When Ba2Al2Se5 (space group I-42m) is calculated with r²SCAN, the total magnetic moment per atom is 0.00 μB/atom. When Cs$_2$Ag$_2$BeAs$_2$ (space group C2/m) is calculated with r²SCAN, the total magnetic moment per atom is 0.00 μB/atom. We ran r2SCAN+rVV10 on HoGaBr$_6$ (space group C2/m) (remark: 4f moments left out) and found that its total magnetic moment per atom is 0.00 μB/atom. We ran r2SCAN+rVV10 on Hg$_3$Bi$_2$P$_4$ (space group P31m) and found that its total magnetic moment per atom is 0.00 μB/atom. When Fe$_3$CoB$_3$ (space group Cmcm) is calculated with r²SCAN, the total magnetic moment per atom is 1.04 μB/atom. We ran r²SCAN on ScCr$_2$Zn (space group P4/nmm) and found that its total magnetic moment per atom is 0.00 μB/atom. We ran r²SCAN on NdYSc$_2$O$_6$ (space group P4$_2$/nmc) (remark: 4f moments left out) and found that its total magnetic moment per atom is 0.00 μB/atom. We ran r²SCAN on WGaSi (space group P222) and found that its total magnetic moment per atom is 0.00 μB/atom.